Calculated properties

LaRhAs (P63/mmc) by r2SCAN => density 7.96 g/cm³, energy above competing phases 23 meV/atom, cohesive energy 5.34 eV/atom, states at Fermi level 0.97 per eV per atom